First-principles data

| Compound | Symmetry | System | Theory | Theoretical bandgap energy [eV] |
|---|---|---|---|---|
| ordered Mg0.2Cd0.4Zn0.4O | C222_1, No. 20 | - | HSE06 | 2.03 |
| Sn3TiS7Te | P3m1, No. 156 | uniaxial [11-20] strain of +1.2% | HSE06 | 0.00 |
| Al5CuAg4 | P4/mmm, No. 123 | using the Rh4CuAl5 cell parameters | rSCAN | 0.00 |
| SNF | P-42_1c, No. 114 | P = 3 GPa | vdW-DF2 | 2.58 |
| Pd9Fe2Hf | P4/mmm, No. 123 | +1% biaxial strain parallel to (110) | HSE06 | 0.00 |
| MoW3Te8 | Imm2 | -1% biaxial strain in the (010) plane | PBE0 | 1.85 |
| Co3WMn | Cc, No. 9 | - | HSE06 | 0.00 |
| Al2H2FBr3 | P3m1 | - | MN12-SX | 2.62 |